Calculated properties

PW91 gives NiCo2Fe3 in P-3m1 a density of states within about 0.2 eV of the Fermi level of 1.240 states/eV per atom, a spin polarisation near the Fermi level of -76.30 % and a largest spin moment on one atom of 2.795 μB.
PBE+D3(BJ) gives ordered Hg3P0.5As0.5 in P-6m2 (with the lattice vectors of Hg6PSb) a density of states within about 0.2 eV of the Fermi level of 0.486 states/eV per atom.
PBEsol gives a 2D sheet of VMoS4 a work function of 5.97 eV.
PBEsol gives ordered Sn0.5Ge0.5Sb2S4 in Cm (with the lattice vectors of SnGeSb4Se8) a hole mass (harmonic mean over directions) of 0.445 m_e.
MACE-MPA-0 (machine-learned potential) predicts that MgCdZn4O6 in Cm has a shear modulus (Hill average) of 34.80 GPa and a Young's modulus (Hill average) of 94.88 GPa.
PBE+D3(BJ) predicts that BiInCu4 in P-6m2 has a density of states within about 0.2 eV of the Fermi level of 0.320 states/eV per atom.
PBE predicts that TaWMoP3 in R3 has a density of states within about 0.2 eV of the Fermi level of 0.504 states/eV per atom, a Drude plasma energy (mean over directions) of 4.774 eV, a Drude plasma energy (in the basal plane) of 4.168 eV, a Drude plasma energy (along c) of 5.799 eV, a resistivity times mean free path, ρλ (mean over directions) of 11.33 10⁻¹⁶ Ω m² and a resistivity times mean free path, ρλ (in the basal plane) of 13.54 10⁻¹⁶ Ω m².
PBE predicts that YIn4N5 in I4/m has a bulk modulus of 155 GPa.